1. ordered In0.5Al0.5P (I-42d), +3% biaxial strain in (001), no Poisson relaxation: DFT (LDA) lowest optical phonon frequency at Γ (imaginary shown as negative) 85.75 cm^-1
2. Y2NiAg (Amm2): DFT-r2SCAN lowest optical phonon frequency at Γ (imaginary shown as negative) 97.04 cm^-1
3. TiRuNiAl (F-43m): PET-OMat-S (machine-learned potential) lowest optical phonon frequency at Γ (imaginary shown as negative) 187.7 cm^-1
4. ordered Hg0.2Zn0.8S0.2Se0.8 (I-4m2): PET-OMAD-S+D3(BJ) (machine-learned potential) lowest optical phonon frequency at Γ (imaginary shown as negative) 21.06 cm^-1
5. Ti4NiAl (I422): DFT-PBEsol lowest optical phonon frequency at Γ (imaginary shown as negative) -35.55 cm^-1
6. NaRhTe2 (R-3m): DFT-r2SCAN lowest optical phonon frequency at Γ (imaginary shown as negative) 96.54 cm^-1
7. Ba3P2O2Se6 (P-3m1): DFT-PBEsol lowest optical phonon frequency at Γ (imaginary shown as negative) -36.73 cm^-1
8. phi-AgIn2: PET-MAD-S 1.6 (machine-learned potential) lowest optical phonon frequency at Γ (imaginary shown as negative) 39.22 cm^-1
9. Cu3Sn4 (C2/m): DFT-PBEsol lowest optical phonon frequency at Γ (imaginary shown as negative) 67.66 cm^-1
10. Ta2WMo3 (P4/mmm): PET-OMat-S (machine-learned potential) lowest optical phonon frequency at Γ (imaginary shown as negative) 79.89 cm^-1
11. Ti2Mo2C3 (C2/m), +0.75% biaxial strain in the (001) plane: PET-OMat-S (machine-learned potential) lowest optical phonon frequency at Γ (imaginary shown as negative) 171.2 cm^-1
12. Ga2Al2N3P (P3m1), +1.6% biaxial strain in the (0001) plane, other dimensions held: DFT-r2SCAN lowest optical phonon frequency at Γ (imaginary shown as negative) 81.61 cm^-1
13. MoNb2W3 (P4/mmm): DFT-HSE06 lowest optical phonon frequency at Γ (imaginary shown as negative) 89.64 cm^-1
14. L10 ZnPt: DFT-PBEsol lowest optical phonon frequency at Γ (imaginary shown as negative) 159.8 cm^-1
15. BaCaIrAgN (Imma): DFT-HSE06 lowest optical phonon frequency at Γ (imaginary shown as negative) 17.15 cm^-1
16. Zr5Zn (P4/mmm): DFT-r2SCAN lowest optical phonon frequency at Γ (imaginary shown as negative) 72.50 cm^-1
17. WCu4 (I4/mmm): DFT-PBEsol lowest optical phonon frequency at Γ (imaginary shown as negative) 93.63 cm^-1, ab-plane electron-phonon resistivity at 300 K 6.292 μΩ cm, c-axis ρe-ph at 300 K 16.15 μΩ cm, λep 0.267, 300 K electron mean free path 14.30 nm
18. Cu2Ga3 (P-3m1), +1.5% uniaxial strain along [0001]: DFT-PBEsol lowest optical phonon frequency at Γ (imaginary shown as negative) 89.52 cm^-1
19. IrRh2Al3 (P4/mmm): DFT-HSE06 lowest optical phonon frequency at Γ (imaginary shown as negative) 104.8 cm^-1
20. Nb2PtS4Se2 (P3m1): rVV10 lowest optical phonon frequency at Γ (imaginary shown as negative) 22.65 cm^-1
21. ZnIn4N4S (R3m), +2% isotropic strain within the (0001) plane: BEEF-vdW lowest optical phonon frequency at Γ (imaginary shown as negative) 43.92 cm^-1
22. Ag2HgPbS2Se2 (Fmm2): PET-OMat-S (machine-learned potential) (remark: metallic, and in good metals electrons carry most of the heat; the lattice part leaves out scattering by electrons, so may be too high) lowest optical phonon frequency at Γ (imaginary shown as negative) 26.52 cm^-1, lattice thermal conductivity at 300 K, averaged over x, y and z 0.965 W/m·K, average lattice thermal conductivity of the isotopically pure crystal at 300 K 0.968 W/m·K
23. LiSb3O4Cl2 (Amm2): DFT-r2SCAN lowest optical phonon frequency at Γ (imaginary shown as negative) 80.00 cm^-1
24. LaInSi2 (P-3m1), -4.5% isotropic strain within the (11-20) plane: DFT-HSE06 lowest optical phonon frequency at Γ (imaginary shown as negative) 65.91 cm^-1